When Li3Fe6Ge4 [P6/mmm] is calculated with r2SCAN, the formation energy is -0.1 eV/atom.
We ran r2SCAN+U+rVV10 on nickel(III) hydroxide [C2, no. 5] and found that its formation energy is -1.0 eV/atom. In the lab, Ni(OH)3 (phase not stated) shows a formation enthalpy of -669 kJ/mol (298 K, precipitate).
When hexagonal Laves phase CaMg2 is calculated with r2SCAN, the formation energy is -0.1 eV/atom. Measurements on CaMg2 (P63/mmc) find a formation enthalpy of -39.3 kJ/mol.
We ran r2SCAN on Cs2NaCuCl6 [Fm-3m, no. 225] and found that its formation energy is -1.6 eV/atom.
We ran r2SCANh on SrCa2MoO6 [P-1, no. 2] and found that its formation energy is -2.9 eV/atom.
When FeIBr [Cm, no. 8] is calculated with r2SCAN+U, the formation energy is -0.6 eV/atom.
When SnSiO4 [I41/amd] is calculated with PBE, the formation energy is -2.0 eV/atom.
We ran r2SCAN on Na2Br3Cl [R-3m, no. 166] and found that its formation energy is -1.3 eV/atom.
When Ba3BiGaO3 [P63/m, no. 176] is calculated with r2SCAN, the formation energy is -2.1 eV/atom.
We ran r2SCAN+rVV10 on CdZnTe2 [R3m] and found that its formation energy is -0.5 eV/atom.
We ran r2SCAN on YHf4N5 [P63/mmc, no. 194] and found that its formation energy is -1.9 eV/atom.
When Ba3VO3(BO3) [P21, no. 4] is calculated with r2SCAN+U, the formation energy is -2.9 eV/atom.
When NaAu5In6 [P6/mmm] is calculated with r2SCAN, the formation energy is -0.2 eV/atom.
When Fr2MgSnTe4 [Fddd, no. 70] is calculated with r2SCAN+rVV10, the formation energy is -0.9 eV/atom.
When SrAuAl3 [I4mm, no. 107] is calculated with r2SCAN, the formation energy is -0.5 eV/atom.
We ran r2SCAN+rVV10 on palladium disulfide [C2/m, no. 12] and found that its formation energy is -0.3 eV/atom. In the lab, PdS2 (Pbca) shows a formation enthalpy of -19.4 kcal/mol (298 K).
When CuTa3Se6 [Cmc21, no. 36] is calculated with r2SCAN, the formation energy is -0.8 eV/atom.
When CsAuP2 [C2/m, no. 12] is calculated with r2SCAN+rVV10, the formation energy is -0.4 eV/atom.
We ran r2SCAN on CsAl(CO3)2 [R-3c, no. 167] and found that its formation energy is -2.1 eV/atom.
We ran r2SCAN on Na3Tc2PdAs3 [Cmme, no. 67] and found that its formation energy is -0.5 eV/atom.
We ran r2SCAN on RhPd3Cu4 [Im-3m] and found that its formation energy is 0.0 eV/atom.
When Mn2SeS [P-6m2, no. 187] is calculated with r2SCAN+rVV10, the formation energy is -1.0 eV/atom.
When KSrTiNbO6 [Pmn21, no. 31] is calculated with r2SCAN, the formation energy is -3.1 eV/atom.
When indium nitride [P63/mmc, no. 194] is calculated with r2SCAN, the formation energy is 0.4 eV/atom. Measurements on InN (P63mc) find a formation enthalpy of -4.8 kcal/mol (298 K).